Calculated properties

Q: What does PBEsol give for diffusion of the interstitial B along the (101)[010] symmetric tilt grain boundary in θ-CuAl2 (remark: not checked against measurements; a lower structure of the clean boundary exists)?
A: The segregation energy relative to the same defect in bulk CuAl2 (negative = favourable) is -0.38 eV.